When Cu2CsCl3 (Cmcm) is calculated with r2SCAN+rVV10 (remark: has imaginary modes), the most negative vibrational frequency of the lattice is -32 cm⁻¹, the frequency of the highest phonon mode is 290 cm⁻¹ and the maximum longitudinal phonon frequency at the Gamma point is 290 cm⁻¹. We ran r2SCAN+U on MgNiTe2O6 (C2/c) (remark: has imaginary modes) and found that its most negative vibrational frequency of the lattice is -26 cm⁻¹, its frequency of the highest phonon mode is 809 cm⁻¹ and its maximum longitudinal phonon frequency at the Gamma point is 809 cm⁻¹. When SrAs2F12 (Pm-3m) is calculated with r2SCAN (remark: has imaginary modes), the most negative vibrational frequency of the lattice is -101 cm⁻¹ and the frequency of the highest phonon mode is 787 cm⁻¹. When BaMoF6 (R-3) is calculated with r2SCAN+U (remark: has imaginary modes), the most negative vibrational frequency of the lattice is -53 cm⁻¹, the frequency of the highest phonon mode is 654 cm⁻¹ and the maximum longitudinal phonon frequency at the Gamma point is 654 cm⁻¹.